Simulation summary

Calculations on the reaction CF3COOH → C2OF3* + O* + H* (in which further bonds part too) on bare W(110) slab (at a gas pressure of 10 Pa, in a 1.13 nm² simulation cell) with transition-state theory on rev-vdW-DF2//r2SCAN+rVV10 (remark: this method missed its lab check on sticking probabilities; other bonds change too) yield a log10 of the net rate per site in s⁻¹, ignoring competing reactions (150 °C) of 4.4, a log10 of the net rate per site in s⁻¹, ignoring competing reactions (250 °C) of 4.3, a log10 of the net rate per site in s⁻¹, ignoring competing reactions (350 °C) of 4.3 and a log10 of the net rate per site in s⁻¹, ignoring competing reactions (450 °C) of 4.3. Calculations on the reaction C4H12NOSi* + H2O → C4H13NOSi + OH* at a full inhibitor layer of bis(dimethylamino)dimethylsilane (bound by SiMe2(NMe2)2 + H* → SiC4H12N* + C2H7N; 1.4 per nm²) on Cu2O(100) with a bridging OH density of 5.6 nm⁻², as a model of the native oxide on Cu (at a gas pressure of 10 Pa, in a 1.43 nm² simulation cell) with transition-state theory on r2SCAN+rVV10 (remark: this method missed its lab check on layers' densities and losses; the saddle may be that of another motion) yield a Arrhenius activation energy of the reaction from the adsorbed state (250 °C) of 1.46 eV, a log10 of the prefactor of the reaction from the adsorbed state in s⁻¹ (250 °C) of 13.3, a log10 of the rate constant of the reaction from the adsorbed state in s⁻¹ (250 °C) of -0.7, a log10 of the reverse rate constant in s⁻¹ (250 °C) of 12.4 and a log10 of the reaction probability per collision (250 °C) of -11.2. Calculations on the transition state of the gas-phase reaction CoCp(CO) + cyclo[NHSiH2NHSiH2] → CoH(cyclo[NSiH2NHSiH2])Cp(CO) (triplet path; second reactant: a molecular model of a silazane ring of two Si; surface modeled: silicon nitride) with ωB97X-D3(BJ) yield a H-N distance (breaking bond) of 1.72 Å, a H-N Mayer bond order (breaking bond) of 0.15, a Co-H distance (forming bond) of 1.46 Å, a Co-H Mayer bond order (forming bond) of 0.71, a Co-N distance (forming bond) of 1.88 Å and a Co-N Mayer bond order (forming bond) of 0.80. With HSE06 on r2SCAN geometries, we obtain for a Zn atom (bonded to 4 O; 3.85 Å from the defect) at an O vacancy (charge 0; the missing O was bonded to 2 In and 2 Ga; nearest metals In at 2.1 Å, In at 2.1 Å, Ga at 2.1 Å, Ga at 2.4 Å and In at 3.5 Å) in amorphous In-Ga-Zn oxide (In:Ga:Zn = 3:2:1) (remark: such values missed their lab check; a learned potential made the glass) a quadrupole coupling C_Q of ⁶⁷Zn of 21.0 MHz. With r²SCAN, we obtain for nickel impurity at the CSL Σ5 (310)[001] symmetric tilt boundary in fcc rhodium (substituted for Rh where the boundary is most open, one solute atom per 0.91 nm² of grain boundary) (remark: this method missed its lab check) a segregation energy from a substitutional site in bulk Rh (negative if bound) of 0.09 eV. Calculations on a free-standing (001) nanofilm (thickness 0.84 nm) of nickel silicide NiSi (space group Pnma) (12 atomic planes, both sides ending in Si 0.59 Å above the adjacent Ni plane as cut, ordered Cl overlayer adsorbed on the upper side at 5.9 atoms nm⁻², current in the [010] direction at 300 K) with r²SCAN (remark: not checked against measurements) yield a ballistic conductance per width of 5.38 G₀/nm, a ballistic conductance per cross-sectional area of 0.499 ×10¹⁵ S/m², a ratio to the bulk's ballistic conductance per area of 0.881 and a ratio to the bulk's conductivity (at the same constant relaxation time) of 0.711. With HSE06, we obtain for aluminum substituting for zinc together with added hydrogen near the amorphous Al2O3/amorphous InGaZn4O7 interface (at a depth of 2.3 Å in amorphous InGaZn4O7 from interface 1) (remark: one site in one model; shallow levels aren't counted) a stable charge across the gap of amorphous InGaZn4O7 of 2 e. Calculations on a surface Co atom (bonded to 9 Co, and to O of the adsorbate; level with the adsorbate-free surface's top heavy atom; one of 3 alike) beside the adsorbed product of the step MoOCl4 → MoOCl3* + Cl* on Co(0001) (clean surface) (1.19 nm⁻² coverage) with RPBE ΔSCF on r2SCAN+rVV10 geometries (remark: its lab check passed, but had no case like this; the product may have lower forms; about the mean of a spin-split line) yield a core-level Co 2p3/2 binding-energy shift (relative to the substrate's own line) of -0.10 eV. Calculations on V_O defect in amorphous Ga-Zn oxide, Ga/Zn = 2/1 with HSE06 + transition-state theory with r2SCAN prefactors (remark: a learned potential made the glass; not checked against measurements) yield a standard deviation over samples of the activation energy of the defect's diffusivity (charge +2, 100 to 400 °C) of 0.30 eV. Calculations on the Ge_Ni substitutional defect in the first atomic layer of the Ni-terminated δ-Ni2Si(100) surface (lattice constants ordered b < a < c) with BEEF-vdW on rescaled rev-vdW-DF2 geometries (remark: the same calculation in rev-vdW-DF2 missed its lab check on pure metals) yield a segregation energy (from the like site 4.4 Å deep, negative if this site is favored) of -2.54 eV. Calculations on a Ga atom (neighbours O at 1.74, 1.76 and 1.78 Å; nearest metal Ga at 3.07 Å; 2.49 Å from the defect) at an O vacancy (charge +2; the missing O was bonded to 1 In, 1 Ga and 1 Zn; nearest metals Zn at 2.2 Å, Ga at 2.5 Å, In at 2.7 Å, Ga at 3.2 Å and In at 3.4 Å) in non-crystalline InGaZnO4 formed by cooling at 3 kelvin per picosecond with r²SCAN (remark: such values missed their lab check; a learned potential made the glass) yield a quadrupole coupling C_Q of ⁷¹Ga of 65.8 MHz and a field-gradient asymmetry η of 0.21. With scalar-relativistic LDA, we obtain for a free pair of neutral hafnium and tantalum atoms (lowest-energy state found, with respect to the isolated atoms) (remark: not checked against measurements; lacks spin-orbit coupling, which matters here) an interaction energy (1.1 Å apart) of 149.8 eV, an interaction energy (1.2 Å apart) of 90.16 eV, an interaction energy (1.3 Å apart) of 53.82 eV, an interaction energy (1.4 Å apart) of 30.93 eV, an interaction energy (1.5 Å apart) of 16.73 eV and an interaction energy (1.6 Å apart) of 8.070 eV. With PBEsol, we obtain for monoclinic Hf0.5Zr0.5O2, space group P21/c, doped with gadolinium (12.5% of cation sites) and containing 3.12% compensating oxygen vacancies (Hf14Zr14Gd4O62 SQS supercell, one configuration, matched to the polar phase's (001) plane at +2% biaxial strain, own lowest-energy orientation) (remark: not checked against measurements) a mean static permittivity (at fixed strain) of 19.3, a static permittivity normal to the film (at fixed strain, with its long axis in the film's plane and its twofold axis in the film's plane) of 21.6, a mean optical permittivity of 4.98, a lowest principal static permittivity (at fixed strain) of 16.8, a middle principal static permittivity (at fixed strain) of 19.5 and a highest principal static permittivity (at fixed strain) of 21.6. With rev-vdW-DF2, we obtain for Al(CH3CH(CH2)CH3)2(Me-amd)* → Al(CH3CH(CH2)CH3)2* + Me-amd* on the Al/Sc-terminated Al3Sc(111) surface (Me-amd: N,N'-dimethylacetamidinate) (remark: this method missed its lab check) an activation barrier from the adsorbed reactant of 0.22 eV and an energy of the transition state relative to the gas-phase reactant of -1.37 eV. With ωB97M-V/SMD//B3LYP-D4, we obtain for the third transition state in the aqueous cleavage of the Si-O bond of Si(OH)2F-OSiH3 (a cluster model of SiO2) by H3PO4 with H3O⁺ (3 further explicit waters, etchant at 1 mol/L, its parts already together, associative path; at this point: Si-O breaks) a Si-O Wiberg bond order (bond to the leaving group) of 0.20, an intrinsic atomic orbital charge on the central Si of 1.97 e and an intrinsic atomic orbital charge on the leaving O of -0.86 e. With RPBE//r2SCAN+rVV10, we obtain for the reaction BCl3 → BCl2* + Cl* (dissociative adsorption) on uncovered Mo(110) surface (A = 1.12 nm² per surface cell) (remark: not checked against measurements) an adsorption energy before reaction (negative if bound) of -0.95 eV, a reaction energy (from the separated reactants to the product) of -1.78 eV and a reaction energy (from the separated reactants to the product, at the best site found) of -1.84 eV. With PBE0-D3(BJ)//ωB97X-D3(BJ), we obtain for the gas-phase ion-pair formation e⁻ + Ir(C5Me5)(C2H4) → Ir(C2H4)⁺ + C5Me5⁻ + e⁻ (remark: not checked against measurements) a thermochemical threshold energy at 0 K of 10.33 eV. Calculations on an O atom (bonded to 2 In and 2 Zn at 1.93 to 2.24 Å) in amorphous mixed oxide of indium, gallium and zinc in the atomic proportions 4:2:3 (quenched, defect-free, sample ID 1) with HSE06 on r2SCAN geometries (remark: such values missed their lab check; a learned potential made the glass) yield a quadrupole coupling C_Q of ¹⁷O of -2.08 MHz. Calculations on the reaction SiH2(g) + H* → SiH3* (insertion in a surface bond) at a surface Si atom on H-terminated Si(001)-(2×1) with a subsurface Ge neighbour (one atom, just below the reaction site) (A = 2.36 nm² per surface cell) with r2SCAN+rVV10 (remark: a structure isn't fully relaxed) yield a zero-point correction to the reaction energy (from the separated reactants to the product) of 0.15 eV. Calculations on a free pair of neutral antimony and lead atoms (head-on approach along the lowest potential curve found, at the stated c.m. energy) with scalar-relativistic PBE0 (remark: not checked against measurements; lacks spin-orbit coupling, which matters here) yield a distance of closest approach (at 1 eV) of 2.097 Å, a distance of closest approach (at 3 eV) of 2.000 Å, a distance of closest approach (at 10 eV) of 1.810 Å, a distance of closest approach (at 30 eV) of 1.576 Å and a distance of closest approach (at 100 eV) of 1.294 Å. With r2SCAN on r2SCAN+rVV10 geometries, we obtain for wurtzite AlN with Sc replacing Al at the 180° domain wall on (10-10) (IDB* in the zigzag orientation, -2% equibiaxial strain transverse to the polarization, 0 charge state, 92 Å² of boundary per defect) (remark: not checked against measurements) a binding energy to the wall (positive if they attract) of 0.022 eV and a size of its energy difference between the two domains of 0.000 eV. Calculations on the gas-phase reaction AlFI2 → AlF + I2 with RPBE//PBE0-D3(BJ) (remark: not checked against measurements) yield a reaction enthalpy at 298 K of 289.3 kJ/mol. Calculations on Sr3Ti2O7 in the Ruddlesden-Popper structure with lanthanum and sodium dopants on strontium sites (2 La and 2 Na in 2 formula units) (lowest arrangement found, stress-free, space group Cc, the ideal Ruddlesden-Popper cell's axes a ≤ b, single domain at 0 K and fixed strain) with r2SCAN+rVV10 with PBEsol's Born charges and ε∞ (remark: this method missed its lab check; the cell is polar, so this may be a frozen ferroelectric's response) yield a permittivity between fields of ±1 MV/cm (along a) of 71.0, a polarization induced by 1 MV/cm (along a, in the stiffer sense) of 5.96 μC/cm², an energy density stored at 1 MV/cm (along a, in the stiffer sense) of 2.92 J/cm³, a polarization induced by 1 MV/cm (along a, in the softer sense) of 6.43 μC/cm² and an energy density stored at 1 MV/cm (along a, in the softer sense) of 3.08 J/cm³. With r2SCAN+rVV10 on rescaled rev-vdW-DF2 geometries, we obtain for Mg in place of one Ni atom 0.7 Å below the Si-terminated NiSi2(111) surface (Mg relaxes off the site) (remark: the same calculation in rev-vdW-DF2 missed its lab check on pure metals) a substitution energy (Mg taken from solid Mg, Ni returned to ferromagnetic solid Ni) of 1.85 eV.